Simulation summary

With r²SCAN, we obtain for a (001) slab of rhodium silicide (RhSi) (P2₁/c, no. 14) a surface energy of 1.7 J m⁻².
Calculations on La₃SbO₇ (Cmcm, no. 63) with r²SCAN yield a calculated bandgap energy of 3.6 eV.
With r²SCAN, we obtain for the Co₂₁Ga₂B₆(111) surface (Fm-3m, no. 225) a surface energy of 2.2 J m⁻².
Calculations on Y₄Fe₃Al₁₆ (P4/mmm, no. 123) with r²SCAN (remark: the magnetic order is undecided) yield a total magnetic moment per atom of 0.0 Bohr magnetons per atom.
Calculations on the (010) surface of ZrTi2Bi (Cmcm) with r²SCAN yield a work function Φ of 3.9 eV.
With r²SCAN, we obtain for the orthorhombic platinum silicide(101) surface a surface energy of 1.4 J m⁻².
Calculations on the ZrCu₂Cd(111) surface (Fm-3m, no. 225) with r²SCAN yield a surface energy of 1.7 J m⁻².
Calculations on anti-CdCl2-type diyttrium carbide with r2SCAN+rVV10 yield a total magnetic moment per atom of 0.1 Bohr magnetons per atom.